First-principles data

ZrSnN2Cl2, ultrathin sheet, isotropic in-plane strain of +2% by PBEsol → electron affinity χ 5.7 eV
WMoS2Te2, ultrathin sheet, isotropic in-plane strain of +1.2% by PBEsol → electron affinity χ 3.9 eV
CdBi2SnS6, sheet by r2SCAN (remark: doubtful) → electron affinity χ 5.4 eV
W2MoS4Se2, ultrathin sheet by PBE (remark: doubtful) → electron affinity χ 4.0 eV
ZrMo2O8 (zirconium molybdate), ultrathin sheet, isotropic in-plane strain of +0.5% by PBE+D2 → electron affinity χ 5.5 eV
Sb2S3 (antimony trisulfide), ultrathin sheet, isotropic in-plane strain of +0.5% by PBEsol → electron affinity χ 5.2 eV
SrPbPCl, ultrathin sheet by PBEsol (remark: doubtful) → electron affinity χ 4.4 eV
GeSb2Te4, sheet by PBEsol (remark: doubtful) → electron affinity χ 4.2 eV
Hf2ZrS2Se4, ultrathin sheet, isotropic in-plane strain of -1% by HSE06@PBE → electron affinity χ 4.7 eV
BiIn2SbTe6, ultrathin sheet, ε = +2% along the shortest lattice translation, zero transverse strain by SCAN → electron affinity χ 5.3 eV
GeSe (germanium selenide), ultrathin sheet, isotropic in-plane strain of -0.8% by MS2 → electron affinity χ 3.3 eV
Ga3TeS2, sheet, +0.75% uniaxial strain in its plane, at right angles to a shortest lattice vector by PBE → electron affinity χ 4.0 eV